When a TeO2/BiOI heterobilayer is calculated with r²SCAN+rVV10 with HSE06 band edges (remark: this method failed a lab check: barrier for holes), the band offset VBM(BiOI) − VBM(TeO2) is -0.171 eV. We ran r²SCAN+rVV10 with HSE06 band edges on BiTeI on MoSe2 (remark: this method failed a lab check: barrier for holes) and found that its band offset VBM(MoSe2) − VBM(BiTeI) is 0.668 eV. When a HfSSe/Bi2Te2S heterobilayer is calculated with r²SCAN+rVV10 with HSE06 band edges (remark: this method failed a lab check: barrier for holes), the band offset VBM(Bi2Te2S) − VBM(HfSSe) is 0.557 eV. We ran r²SCAN+rVV10 with HSE06 band edges on BiTeBr on In2Se3-tet (remark: unreliable, as it has next to no gap; this method failed a lab check: barrier for holes) and found that its band offset VBM(In2Se3-tet) − VBM(BiTeBr) is 1.408 eV. We ran r²SCAN+rVV10 with HSE06 band edges on a BiBrTe/HfSe2 heterobilayer (remark: this method failed a lab check: barrier for holes) and found that its band offset VBM(HfSe2) − VBM(BiBrTe) is -0.008 eV. We ran r²SCAN+rVV10 with HSE06 band edges on a PdS2/ZrSe2 heterobilayer (remark: this method failed a lab check: barrier for holes) and found that its band offset VBM(ZrSe2) − VBM(PdS2) is 0.231 eV. We ran r²SCAN+rVV10 with HSE06 band edges on a Bi2Te3/GeH heterobilayer (remark: unreliable, as it has next to no gap; this method failed a lab check: barrier for holes) and found that its band offset VBM(GeH) − VBM(Bi2Te3) is 0.415 eV. We ran r²SCAN+rVV10 with HSE06 band edges on a Bi2Te3/BiTeCl heterobilayer (remark: unreliable, as it has next to no gap; this method failed a lab check: barrier for holes) and found that its band offset VBM(BiTeCl) − VBM(Bi2Te3) is -1.550 eV. When an In2Se3-oct/PbI2 heterobilayer is calculated with r²SCAN+rVV10 with HSE06 band edges (remark: this method failed a lab check: barrier for holes), the band offset VBM(PbI2) − VBM(In2Se3-oct) is 0.081 eV. We ran r²SCAN+rVV10 with HSE06 band edges on MoSe2 on Bi2Te3 (remark: this method failed a lab check: barrier for holes) and found that its band offset VBM(Bi2Te3) − VBM(MoSe2) is 0.049 eV. When GeBi2Te4 on phosphorene is calculated with r²SCAN+rVV10 with HSE06 band edges (remark: this method failed a lab check: barrier for holes), the band offset VBM(phosphorene) − VBM(GeBi2Te4) is -0.052 eV. We ran r²SCAN+rVV10 with HSE06 band edges on an arsenene/MgAl2Se4 heterobilayer (remark: this method failed a lab check: barrier for holes) and found that its band offset VBM(MgAl2Se4) − VBM(arsenene) is 0.284 eV. When a BiTeCl/WSe2 heterobilayer is calculated with r²SCAN+rVV10 with HSE06 band edges (remark: unreliable, as it has next to no gap; this method failed a lab check: barrier for holes), the band offset VBM(WSe2) − VBM(BiTeCl) is 1.885 eV. We ran r²SCAN+rVV10 with HSE06 band edges on a Cu2WS4/Bi2Se3 heterobilayer (remark: this method failed a lab check: barrier for holes) and found that its band offset VBM(Bi2Se3) − VBM(Cu2WS4) is 0.085 eV. We ran r²SCAN+rVV10 with HSE06 band edges on a GaSe/Bi2Se3 heterobilayer (remark: this method failed a lab check: barrier for holes) and found that its band offset VBM(Bi2Se3) − VBM(GaSe) is 0.095 eV. We ran r²SCAN+rVV10 with HSE06 band edges on a PbI2/HfS2 heterobilayer (remark: this method failed a lab check: barrier for holes) and found that its band offset VBM(HfS2) − VBM(PbI2) is -0.103 eV. When a BiBrTe/MgAl2Se4 heterobilayer is calculated with r²SCAN+rVV10 with HSE06 band edges (remark: this method failed a lab check: barrier for holes), the band offset VBM(MgAl2Se4) − VBM(BiBrTe) is 0.451 eV. When a ZnPS3/PbI2 heterobilayer is calculated with r²SCAN+rVV10 with HSE06 band edges (remark: this method failed a lab check: barrier for holes), the band offset VBM(PbI2) − VBM(ZnPS3) is -0.001 eV. When BiClTe on phosphorene is calculated with r²SCAN+rVV10 with HSE06 band edges (remark: this method failed a lab check: barrier for holes), the band offset VBM(phosphorene) − VBM(BiClTe) is 0.510 eV. When a SnS2/Bi2Te2Se heterobilayer is calculated with r²SCAN+rVV10 with HSE06 band edges (remark: this method failed a lab check: barrier for holes), the band offset VBM(Bi2Te2Se) − VBM(SnS2) is 1.690 eV. When a PbBi2Te4/MoTe2 heterobilayer is calculated with r²SCAN+rVV10 with HSE06 band edges (remark: unreliable, as it has next to no gap; this method failed a lab check: barrier for holes), the band offset VBM(MoTe2) − VBM(PbBi2Te4) is 0.361 eV. When ZrNI on BiBrTe is calculated with r²SCAN+rVV10 with HSE06 band edges (remark: this method failed a lab check: barrier for holes), the band offset VBM(BiBrTe) − VBM(ZrNI) is -0.444 eV. When a GeI2/BiClTe heterobilayer is calculated with r²SCAN+rVV10 with HSE06 band edges (remark: this method failed a lab check: barrier for holes), the band offset VBM(BiClTe) − VBM(GeI2) is 0.392 eV. We ran r²SCAN+rVV10 with HSE06 band edges on a BiClTe/In2Se3-tet heterobilayer (remark: this method failed a lab check: barrier for holes) and found that its band offset VBM(In2Se3-tet) − VBM(BiClTe) is 0.400 eV.